Compound	Symmetry	Functional	ρ [g/cm3]	Mean nearest-neighbor separation [Å]	Length of lattice vector a [Å]	Unit cell dimension b [Å]	c lattice constant [Å]	Average Cs-site bond length (8 nearest neighbors) [Å]
CsRbAuBr4	Pmmm	r2SCAN	4.304	2.879	4.673	7.563	8.024	3.700